Computed values

LiCd12Zn3HTe15 (R3m, rhombohedral) / HSEsol / E_form -0.49 eV atom⁻¹
Cu6InGe (P4/mmm, tetragonal) / r2SCAN meta-GGA / E_form 0.03 eV atom⁻¹
MgCd2Se3 (Cmc21, orthorhombic) / HSE06 hybrid DFT / calculated direct band gap 2.28 eV
Ti3Os5Ge2(01-12) (R-3m, rhombohedral) / r2SCAN meta-GGA (remark: may be polar) / surface energy 3.05 J m⁻²
Ni2Si3 (P63/mmc, hexagonal) / r2SCAN meta-GGA / bulk modulus K 172 GPa
Hf2N2Te (I4/mmm, tetragonal) / DFT (PBEsol) / volume 16.7 Å³/atom
HfSn2O4 (P42/mbc) / HSE06 hybrid DFT / E_form -2.21 eV atom⁻¹
Mg2TiB4(0001) (R-3m, rhombohedral) / r2SCAN meta-GGA / surface energy 1.08 J m⁻²
Ta3SiN(1 3 0) (Cmcm, orthorhombic) / r2SCAN meta-GGA / work function 3.99 eV
Fe2O3 (ferric oxide) (Pnnm, orthorhombic) / HSE06 hybrid DFT / energy change from FM to the most stable non-FM ordering -349 meV per magnetic atom
V2O5 (vanadium pentoxide) (Cc, monoclinic) / r2SCAN meta-GGA / shear modulus of elasticity 25 GPa / Young's modulus 60 GPa
Ti3W4C7 (P63/mmc, hexagonal) / r2SCAN meta-GGA / E_form -0.53 eV atom⁻¹